Calculations on Ta2NbS6 (space group P-31m, No. 162) (at the lattice parameters of Ta2CrS6) with PBEsol+DMFT yield a largest lasting moment of a d shell in the paramagnet of 0.196 μB, a largest instantaneous moment of a d shell of 1.690 μB and a mass enhancement of the quasiparticles of 1.065.
Calculations on H2V2O5 (space group C2/m, No. 12) (under biaxial strain of -2.4% in the (001) plane) with PBEsol+DMFT yield a largest lasting moment of a d shell in the paramagnet of 0.629 μB, a largest instantaneous moment of a d shell of 1.587 μB and a mass enhancement of the quasiparticles of 1.877.
With PBEsol+DMFT, we obtain for Mn3Al5 (space group Cmmm, No. 65) a largest lasting moment of a d shell in the paramagnet of 2.304 μB and a largest instantaneous moment of a d shell of 2.782 μB.
Calculations on RuAl2 (space group I4/mmm, No. 139) (under biaxial strain of -1.5% in the (100) plane) with PBEsol+DMFT yield a largest lasting moment of a d shell in the paramagnet of 0.029 μB, a largest instantaneous moment of a d shell of 1.376 μB and a mass enhancement of the quasiparticles of 1.095.